Simulation summary

[DFT-r2SCAN] Sr2CuO3 in No. 71, uniaxial [010] strain of -1.5%: density of states within about 0.2 eV of the Fermi energy = 0.118 states/eV per atom, energy relative to the unstrained structure = 1.858 meV/atom, stress along the uniaxial loading direction (positive for tension) = -2.687 GPa
[DFT-r2SCAN] Li5HfNAs2 in P4/mmm (remark: doubtful: the k-mesh, or the interpolation on it, may be too coarse): density of states within about 0.2 eV of the Fermi energy = 0.083 states/eV per atom
[DFT (LDA)] ordered Hf0.75Zr0.25O2 in No. 115: electron band mass = 0.83 m_0
[DFT (LDA)] CsMnI3 in P63/mmc, +2.4% shear strain between [1-100] and [0001]: net magnetization = 0.00 Bohr magnetons per atom
[SevenNet-l3i5 (machine-learned potential)] ordered Hf0.5Zr0.5Si in No. 26, under biaxial strain of +0.8% in the (010) plane: volume per atom = 17.7 Å³/atom
[MACE-MPA-0 (machine-learned potential)] PtGe3Se2Te2 in No. 12: formation energy = -0.11 eV per atom
[DFT-PBE] Pb3Zr2O7 in No. 139: electron band mass = 0.41 m_0
[DFT-PBEsol] Ti3TaAl8 in No. 44, under biaxial strain of +2% in the (010) plane: density of states within about 0.4 eV of the Fermi energy = 0.491 states/eV per atom, energy relative to the unstrained structure = 8.663 meV/atom, avg. in-plane stress (+ = tension) = 4.376 GPa
[DFT-PBE] VNiSb in No. 216: volume per atom = 17.1 Å³/atom
[DFT (LDA)] YSc2AlN4 in No. 10: bulk modulus = 213 GPa
[DFT-PBEsol] KBe2BO3F2 in No. 155, initial space group R32: total (electronic + ionic) dielectric constant = 5.7
[rVV10] HfTa2NbC4 in No. 160 (remark: doubtful: it includes the strain energy of another functional's geometry): formation energy = -0.67 eV per atom
[DFT-PBEsol] VPF in No. 65 (remark: not the ground state): volume per atom = 14.2 Å³/atom
[WC] AgAlO2 in Pna21, -2.4% biaxial strain in the (010) plane: energy relative to the unstrained structure = 5.631 meV/atom, avg. in-plane stress (+ = tension) = -2.878 GPa
[RPBE] RbPb2PBr2 in P-6m2, +1% biaxial strain in the (0001) plane: volume per atom = 36.1 Å³/atom
[PBE+D3(BJ)] ordered Sb2S1.5Se1.5 in No. 11: volume per atom = 24.9 Å³/atom